Calculated properties

Within HSE06, β-sodium aluminate is found to have a magnetic moment per atom of 0.00 Bohr magnetons per atom.
The neutral V_O defect in Tl5Ir3O14 (space group R-3m, rhombohedral) (O-rich regime) was studied in r2SCAN, where its energy of formation equals 1.34 eV.
Au2Ti4N3 (space group P-3m1, trigonal) was studied in r2SCAN (remark: with spin-orbit coupling), where its energy relative to the most stable decomposition products equals 43 meV atom⁻¹.
NiSn2 (space group Cmce, orthorhombic) was studied in r2SCAN, where its modulus of rigidity (G) equals 41 GPa and its E-modulus equals 106 GPa.
YOs2B2 (space group Fddd, orthorhombic) was studied in r2SCAN, where its magnetic moment per atom equals 0.00 Bohr magnetons per atom.
A (31-1) slab of TiNbN2 (space group C2/m, monoclinic) was studied in r2SCAN, where its workfunction equals 2.87 eV.
Within r2SCAN+rVV10, TlRhO2(OH)2 (space group P21) is found to have an incompressibility of 152 GPa.
Within r2SCAN, Sc2Ni7 (space group R-3m, rhombohedral) is found to have a modulus of rigidity (G) of 76 GPa and an E-modulus of 199 GPa.